Computed values

orthorhombic PtRh5V2 (No. 38) | DFT-r2SCAN | V 3d electron count per atom (filled states) 3.8 | vanadium 3d band centre (filled states only, Fermi level at zero) -2.35 eV | Rh 4d electron count per atom (filled states) 8.2 | rhodium 4d band centre (filled states only, Fermi level at zero) -3.24 eV | Pt 5d electron count per atom (filled states) 8.8 | platinum 5d band centre (filled states only, Fermi level at zero) -4.42 eV
orthorhombic AlCo2Sc6 (No. 71) | DFT-r2SCAN | Sc 3d electron count per atom (filled states) 1.8 | scandium 3d band centre (filled states only, Fermi level at zero) -1.35 eV | Co 3d electron count per atom (filled states) 8.0 | cobalt 3d band centre (filled states only, Fermi level at zero) -1.69 eV | Al 3p electron count per atom (filled states) 2.9 | aluminum 3p band centre (filled states only, Fermi level at zero) -1.78 eV
tetragonal CaSr4O5 (No. 87) | DFT-r2SCAN | O 2p electron count per atom (filled states) 5.4 | VBM-referenced center of mass of the occupied O 2p partial DOS -0.81 eV
Na3Pb2NpSe6 (C2/m) | r2SCAN+rVV10 | Pb 6s electron count per atom (filled states) 1.9 | lead 6s band centre (filled states only, Fermi level at zero) -6.83 eV | Pb 6p electron count per atom (filled states) 1.6 | Np 6d electron count per atom (filled states) 2.4 | Np 5f electron count per atom (filled states) 3.9 | neptunium 5f band centre (filled states only, Fermi level at zero) -0.88 eV
monoclinic C13H15ClN2O (No. 4) | r2SCAN+rVV10 | C 2p electron count per atom (filled states) 2.8 | VBM-referenced center of mass of the occupied C 2p partial DOS -5.37 eV | H 1s electron count per atom (filled states) 0.7 | VBM-referenced center of mass of the occupied H 1s partial DOS -5.97 eV | O 2p electron count per atom (filled states) 4.8 | VBM-referenced center of mass of the occupied O 2p partial DOS -3.92 eV
Ba5BiAt5 (C2/m) | r2SCAN+rVV10 | Ba 5p electron count per atom (filled states) 5.9 | barium 5p band centre (filled states only, Fermi level at zero) -15.28 eV | Bi 6s electron count per atom (filled states) 1.8 | bismuth 6s band centre (filled states only, Fermi level at zero) -10.69 eV | Bi 6p electron count per atom (filled states) 4.9 | bismuth 6p band centre (filled states only, Fermi level at zero) -2.21 eV
hexagonal Co7Sm2B3 (No. 191) | DFT-r2SCAN | Sm 5d electron count per atom (filled states) 2.4 | samarium 5d band centre (filled states only, Fermi level at zero) -2.89 eV | Co 3d electron count per atom (filled states) 7.8 | cobalt 3d band centre (filled states only, Fermi level at zero) -2.35 eV | B 2p electron count per atom (filled states) 2.6 | boron 2p band centre (filled states only, Fermi level at zero) -3.93 eV
Cs3In2Cl9 (R-3c) | r2SCAN+rVV10 | Cs 5p electron count per atom (filled states) 6.0 | VBM-referenced center of mass of the occupied Cs 5p partial DOS -5.70 eV | In 5s electron count per atom (filled states) 0.8 | VBM-referenced center of mass of the occupied In 5s partial DOS -5.67 eV | In 5p electron count per atom (filled states) 1.4 | Cl 3p electron count per atom (filled states) 5.5
monoclinic TcBi3O7 (No. 4) | DFT-r2SCAN | O 2p electron count per atom (filled states) 5.0 | oxygen 2p band centre (filled states only, Fermi level at zero) -3.94 eV
tetragonal RuCoLaP2 (No. 119) | DFT-r2SCAN | Ru 4d electron count per atom (filled states) 7.4 | ruthenium 4d band centre (filled states only, Fermi level at zero) -3.55 eV | P 3p electron count per atom (filled states) 3.5 | phosphorus 3p band centre (filled states only, Fermi level at zero) -4.65 eV
Ba3Mg2Bi2Sb2 (C2/m) | r2SCAN+rVV10 | Ba 5p electron count per atom (filled states) 6.0 | barium 5p band centre (filled states only, Fermi level at zero) -13.74 eV | Bi 6s electron count per atom (filled states) 1.8 | bismuth 6s band centre (filled states only, Fermi level at zero) -10.15 eV | Bi 6p electron count per atom (filled states) 4.9 | bismuth 6p band centre (filled states only, Fermi level at zero) -1.56 eV
K2Pu2VS6 (C2/m) | r2SCAN+rVV10 | K 3p electron count per atom (filled states) 6.0 | potassium 3p band centre (filled states only, Fermi level at zero) -14.08 eV | Pu 6d electron count per atom (filled states) 2.3 | Pu 5f electron count per atom (filled states) 5.1 | plutonium 5f band centre (filled states only, Fermi level at zero) -1.53 eV | V 3d electron count per atom (filled states) 3.6
tetragonal AlPd7Ge2 (No. 139) | DFT-r2SCAN | Ge 4p electron count per atom (filled states) 2.7 | germanium 4p band centre (filled states only, Fermi level at zero) -4.32 eV
rhombohedral AlPtSr2O6 (No. 166) | DFT-r2SCAN | Pt 5d electron count per atom (filled states) 7.4 | platinum 5d band centre (filled states only, Fermi level at zero) -4.77 eV | Al 3p electron count per atom (filled states) 0.6 | aluminum 3p band centre (filled states only, Fermi level at zero) -4.67 eV | O 2p electron count per atom (filled states) 5.1 | oxygen 2p band centre (filled states only, Fermi level at zero) -3.02 eV
rhombohedral Bi2HgK2Rb2 (No. 166) | r2SCAN+rVV10 | Rb 4p electron count per atom (filled states) 6.0 | VBM-referenced center of mass of the occupied Rb 4p partial DOS -12.13 eV | K 3p electron count per atom (filled states) 6.0 | VBM-referenced center of mass of the occupied K 3p partial DOS -14.73 eV | Hg 5d electron count per atom (filled states) 9.9 | VBM-referenced center of mass of the occupied Hg 5d partial DOS -7.09 eV
tetragonal SnAl3Pt4Sr2 (No. 115) | DFT-r2SCAN | Pt 5d electron count per atom (filled states) 9.2 | platinum 5d band centre (filled states only, Fermi level at zero) -3.62 eV | Al 3p electron count per atom (filled states) 2.2 | aluminum 3p band centre (filled states only, Fermi level at zero) -3.30 eV | Sn 5s electron count per atom (filled states) 1.4 | tin 5s band centre (filled states only, Fermi level at zero) -7.87 eV